{"formula": "Gd/Nb co-doped tetragonal HfO2 (P42/nmc) with 12.5% Gd and 12.5% Nb on the cation sites", "case": "unstressed, disorder represented by a single Hf24Gd4Nb4O64 quasirandom cell", "xc": "PBEsol", "remark": "the same calculation in r2SCAN+rVV10 missed its lab check", "energy relative to the polar orthorhombic Pca2_1 phase [meV per formula unit]": 0.3}
{"formula": "antipolar orthorhombic ZrO2 (Pbca) with 6.25% of the cations replaced by Al and 3.12% of the anions by F", "case": "unstressed, disorder represented by a single Zr30Al2O62F2 quasirandom cell", "xc": "HSE06 on r2SCAN+rVV10 geometries", "remark": "not checked against measurements", "energy relative to the polar orthorhombic Pca2_1 phase [meV per formula unit]": 15.5}
{"formula": "P42/nmc tetragonal HfO2:(La,F), La on 6.25% of cation sites, F on 3.12% of anion sites", "case": "unstressed, disorder represented by a single Hf30La2O62F2 quasirandom cell", "xc": "LDA", "remark": "the same calculation in r2SCAN+rVV10 missed its lab check", "energy relative to the polar orthorhombic Pca2_1 phase [meV per formula unit]": 47.5}
{"formula": "tetragonal (P42/nmc) Hf0.75Zr0.25O2", "case": "stress-free, one quasi-random Hf24Zr8O64 cell", "xc": "r2SCAN", "remark": "the same calculation in r2SCAN+rVV10 missed its lab check", "energy relative to the polar orthorhombic Pca2_1 phase [meV per formula unit]": 69.4}
{"formula": "monoclinic (P21/c) Hf0.5Zr0.5O2 with Al on 6.25% of the cation sites, Si on 3.12% of the cation sites and compensating vacancies on 1.56% of the O sites", "case": "stress-free, one quasi-random Zr15Hf14Al2SiO63 cell", "xc": "LDA", "remark": "not checked against measurements; the polar phase is strongly distorted", "energy relative to the polar orthorhombic Pca2_1 phase [meV per formula unit]": -23.3}
{"formula": "ZrO2:Ni (3.12 cat%) in the monoclinic P21/c phase with compensating V_O on 1.56% of sites", "case": "unstressed, disorder represented by a single Zr31NiO63 quasirandom cell", "xc": "PBEsol", "remark": "not checked against measurements", "energy relative to the polar orthorhombic Pca2_1 phase [meV per formula unit]": -45.1}
{"formula": "tetragonal P42/nmc phase of ZrO2 with Gd (3.12% of cation sites) and Ga (3.12% of cation sites), charge-balanced by vacancies on 1.56% of the O sublattice", "case": "unstressed, disorder represented by a single Zr30GdGaO63 quasirandom cell", "xc": "r2SCAN", "remark": "the same calculation in r2SCAN+rVV10 missed its lab check", "energy relative to the polar orthorhombic Pca2_1 phase [meV per formula unit]": -4.0}